Computed values

| compound | symmetry | theory | ΔHf [eV/atom] |
|---|---|---|---|
| SrLa2Se2S2 | No. 62 | HSE | -2.3 |
| La4AlS3 | No. 221 | r²SCAN | -1.9 |